With HSE12, we obtain for neutral V_Al in MnAl2 in Fddd (24 atoms per supercell) a DOS near EF (about ±0.4 eV) of 0.383 states/eV per atom, a spin polarization near the Fermi level of -36.75 %, a total magnetic moment per cell of 25.97 Bohr magnetons and a largest atomic spin magnetic moment of 3.877 Bohr magnetons.
With GW (G0W0@r2SCAN), we obtain for In2GaTeSe2 in Cm a computed smallest direct gap of 1.472 eV.
With rVV10, we obtain for a sheet of GaAl2Te3 in C2/m (2-layer slab) a CBM depth below vacuum of 3.75 eV.
Calculations on Ti2RhNiSb2 in R3m with PBEsol yield a B0 of 147 GPa.
With HSE06, we obtain for neutral V_Sc in La2ScZrAs4 in P2/m (32 atoms per supercell) a DOS near EF (about ±0.4 eV) of 0.153 states/eV per atom.
Calculations on the In2Al2N3P(11-20) surface in P3m1 (slab thickness = 8.5 Å) with HSE06 yield a CBM depth below vacuum of 3.91 eV.
With PBEsol, we obtain for Mn_Fe in NbFeRh6 in P4/mmm (substituted fraction x = 1/4) a ΔE_sub of -0.24 eV.
Calculations on the La3Al2Sn2(0 1 0) surface in Immm (slab thickness = 4.6 Å) with PET-OMAD-S (machine-learned potential) yield a specific surface energy of 0.85 J m-2.